| crystal | space group | case | theory | result | measured |
|---|---|---|---|---|---|
| Co2Ni3P3 | I4/mmm | - | DFT-r2SCAN | rigidity modulus 79 GPa; Young's modulus 209 GPa | - |
| MgPH | No. 135 | - | DFT-HSE06 | computed minimum direct energy gap 3.05 eV; density ρ 1.78 g/cc; ΔE vs. competing phases 42 meV/atom | - |
| La47NbAl16 | No. 139 | NSP calculation | DFT-r2SCAN | V/N 30.6 Å3/atom | - |
| AgBiS2 | No. 166 | - | r²SCAN+rVV10 | density ρ 7.23 g/cc; ΔE vs. competing phases -3 meV/atom; cohesion energy 3.30 eV/atom | AgBiS2 (matildite, P-3m1): density = 7.07 g/cm³ |
| CaF2-type NiSi2 | - | - | DFT (LDA) | ΔE_f -0.47 eV/atom | formation enthalpy = -86.5 kJ/mol (298 K) |
| Mg13Ti3O14 | No. 221 | - | DFT-r2SCAN | ε_∞ (r2SCAN) 5.25 | - |
| ordered W0.5Mo0.5O3 | No. 174 | - | r²SCAN+rVV10 | rigidity modulus 32 GPa; Young's modulus 78 GPa | - |
| Hf2O(AsO4)2 | No. 64 | - | DFT-r2SCAN | ΔE_f -2.48 eV/atom | - |
| La3V2N6 | No. 139 | - | DFT-r2SCAN | density ρ 6.58 g/cc; ΔE vs. competing phases -140 meV/atom; cohesion energy 6.07 eV/atom; total density of states (TDOS) at E_F 0.25 per eV per atom | - |
| K2Na4Ca18O21 | P-3m1 | - | r²SCAN+rVV10 | V/N 14.6 Å3/atom | - |
| NaMgSb | No. 216 | - | r²SCAN+rVV10 | rigidity modulus 24 GPa; Young's modulus 58 GPa | - |
| Cd4Ti8N7 | No. 166 | - | DFT-r2SCAN | equilibrium crystal shape (ECS) elongation 1; equilibrium crystal shape (ECS) flatness 3.62; proportion of the equilibrium particle surface occupied by the dominant facet type 65 %; ⟨γ⟩_Wulff 0.76 J/m2; ΔE_f (5 nm particle) -1.354 eV/atom; equilibrium morphology sphericity 0.67 | - |
| Nb2SiSe4Cl3 | No. 146 | (0001) face | r²SCAN+rVV10 | surface energy per unit area 0.07 J/m2 | - |
| Zn3V2O8 | No. 212 | - | a learned potential, on slabs that it relaxed and DFT didn't | weighted surface energy ⟨γ⟩ from the Wulff construction (slabs optimised with an ML potential, not with DFT) 0.78 J/m2; area fraction of the dominant facet family in the Wulff shape (MLIP-relaxed slabs, no DFT relaxation) 99 %; equilibrium morphology flatness from MLFF-optimised slabs without DFT re-optimisation 1; equilibrium morphology elongation (slabs optimised with an ML potential, not with DFT) 1; sphericity of the equilibrium crystal shape from slabs relaxed with a machine-learning potential rather than DFT 0.93 | - |
| Th9In2As8 | No. 166 | - | DFT-r2SCAN | V/N 27.4 Å3/atom | - |
| CuGa3Se5 | No. 1 | neutral Cu vacancy (V_Cu), copper-rich environment | r²SCAN+rVV10 | formation energy 0.78 eV | - |